We ran r²SCAN on AuGaTe₂ (gold gallium telluride) (No. 122) and found that its formation energy is -0.27 eV/atom. We ran MACE-MPA-0 (machine-learned potential) on InYAl₂N₄ (indium yttrium aluminum nitride) (No. 156) (remark: without LO-TO splitting) and found that its highest optical phonon frequency at Γ is 729 cm^-1. When InAl₂As₃ (indium aluminum arsenide) (No. 44) is calculated with SevenNet-0+D3(BJ) (machine-learned potential), the θD from the mean sound velocity is 270.6 K. When Ni₄Te₃SO₄ (No. 107) ((110)-layered antiferromagnetic order) is calculated with r²SCAN, the total magnetic moment per atom is 0.08 μ_B/atom. We ran GGA-PBEsol on LaPd6Sb (P4/mmm) and found that its mean density of states in a window of roughly ±0.2 eV centred on EF is 0.301 states/eV per atom, its G_Hill is 50.18 GPa, its E_VRH is 135.4 GPa, its C11 is 203.9 GPa, its C12 is 112.0 GPa and its C13 is 128.6 GPa. When Ta₂Ti₂Cu₃ intermetallic (No. 156) is calculated with WC, the mean density of states in a window of roughly ±0.2 eV centred on EF is 1.088 states/eV per atom. When HgVS₂ (mercury vanadium sulfide) (No. 26) (magnetic ordering: ferromagnetic) is calculated with rVV10, the lattice parameter a is 9.107 Å, the b-axis length is 3.212 Å, the unit cell dimension c is 5.623 Å, the density ρ is 6.374 g cm⁻³ and the average nearest-neighbour interatomic distance is 2.485 Å. We ran AM05 on KSrBi intermetallic (No. 129) and found that its calculated minimum direct band gap is 0.720 eV.